Computed values

AlMe2Cl adsorbed on bare Si(111), with adatoms and rest atoms (2×2), not dissociated, surface concentration 0.65E14 cm-2
functional: rev-vdW-DF2//r2SCAN+rVV10
remark: the same calculation in r2SCAN+rVV10 missed its lab check; partly dissociated, with a bond stretched by over 18%; at best metastable, as a reacted form is lower in r2SCAN+rVV10
adsorption energy (against half a free [AlMe2Cl]2 molecule): -0.77 eV

SiO2 on Si(001) (model 2), Si atom (bonded to 1 O at 1.65 Å and 3 Si at 2.33 to 2.50 Å; 2.5 Å from the defect's centre; 2.4 Å into the Si from the interface) at interstitial H (charge -1; at the interface) in a stack
functional: DFT-HSE06
remark: one small model of the interface
intrinsic-atomic-orbital (IAO) charge of Si (ground state): 0.40 e

Mn at the Σ27 (115)[1-10] symmetric tilt grain boundary in fcc Cu, sitting substitutionally on Cu positions, solute excess counted as 1.0 solute atoms per nm²
functional: DFT-r2SCAN
remark: may depend on the cell's size
shortest Mn-Cu distance: 2.55 Å
expansion normal to the boundary, relative to the clean one: 0.02 Å

clean Ru(0001), tricarbonyl(1,3-cyclohexadiene)ruthenium adsorbed on a full inhibitor layer of acetylacetone (enol) (bound by Hacac → C5H7O2* + ½ H2; 2.5 per nm²), less one molecule per cell,, surface cell area 1.57 nm², p = 10 Pa
functional: transition-state theory on r2SCAN+rVV10
remark: not checked against measurements; with estimated vibrations
log10 of the equilibrium fractional coverage by the intact molecule, ignoring reactions (250 °C): 0.0

monoclinic ZnGaInO4 (P2/m, no. 10), zinc-site lithium neighboring indium-site hafnium, row-type Ga/Zn order, net charge 0, at the In position surrounded by 6 O between 2.17 and 2.23 Å away
functional: DFT-r2SCAN
Bader charge of Ga (one atom 4.5 Å from the defect's centre): 1.93 e
Bader charge of Zn (one atom 4.5 Å from the defect's centre): 1.34 e
Bader charge of O (one atom 5.9 Å from the defect's centre): -1.31 e

orthorhombic ReYB4 (Pbam, no. 55), r²SCAN geometry, c < a < b setting
functional: r2SCAN + SOC + Boltzmann transport with a constant mean free path
remark: the same calculation in r2SCAN missed its lab check; the mean Hall coefficient's sign depends on the scattering that is assumed
apparent carrier density from the size of the mean Hall coefficient at 295 K: 6.13 ×10²² cm⁻³
Hall mobility at 295 K per nm of mean free path: 0.326 cm²/(V s)

an isolated pair of neutral Cu and Rh atoms, lowest electronic state found, positive if the Rh end is positive
functional: scalar-relativistic r2SCAN
dipole moment (1.3 Å apart): 2.31 D
dipole moment (1.4 Å apart): 1.96 D
dipole moment (1.5 Å apart): 1.64 D
dipole moment (1.6 Å apart): 1.35 D
dipole moment (1.8 Å apart): 0.83 D
dipole moment (2 Å apart): 0.69 D

oxygen–rhodium neutral-atom pair in isolation, lowest-lying state found, measured from the free-atom dissociation limit
functional: scalar-relativistic r2SCAN
remark: not checked against measurements
interaction energy (1 Å apart): 36.93 eV
interaction energy (1.1 Å apart): 19.50 eV
interaction energy (1.2 Å apart): 8.726 eV
interaction energy (1.3 Å apart): 2.211 eV
interaction energy (1.4 Å apart): -1.536 eV
interaction energy (1.5 Å apart): -3.501 eV

OH-terminated amorphous HfO2 (6.7 OH nm⁻²), reaction [C6H6N]* + Hf(MeCp)2Me(OMe) → Me* + [C6H6N]Hf(MeCp)2(OMe) (Hf(MeCp)2Me(OMe) = methoxo(methyl)bis(methylcyclopentadienyl)hafnium) at a full inhibitor layer of aniline (bound by aniline + OH* → C6H6N* + H2O; 4.2 per nm²), surface cell area 1.19 nm², p = 10 Pa
functional: transition-state theory on r2SCAN+rVV10
remark: not checked against measurements; a higher saddle may lie on the way; from a constrained structure, not a true saddle; one patch of a glass that a learned potential made; with estimated vibrations
Arrhenius activation energy of the reaction from the adsorbed state (250 °C): 2.61 eV
log10 of the prefactor of the reaction from the adsorbed state in s⁻¹ (250 °C): 10.8
log10 of the rate constant of the reaction from the adsorbed state in s⁻¹ (250 °C): -14.3
log10 of the reverse rate constant in s⁻¹ (250 °C): -9.9
log10 of the reaction probability per collision (250 °C): -26.4

wurtzite AlN (P63mc, no. 186), nitrogen-site arsenic
functional: DD-RSH-CAM
emission width at 300 K (electron capture at charge +1): 0.58 eV

adsorbed Si2H6 on clean anatase-TiO2(101), not dissociated, surface concentration 0.86E14 cm-2
functional: r2SCAN+rVV10
remark: not checked against measurements; at best metastable, as a reacted form is lower in r2SCAN+rVV10
adsorption energy (negative if bound): -0.58 eV

reaction PHF2(g) → PF2(g) + H(g)
functional: PBE0-D3(BJ)//ωB97X-D3(BJ)
remark: not checked against measurements
bond dissociation energy at 0 K: 3.00 eV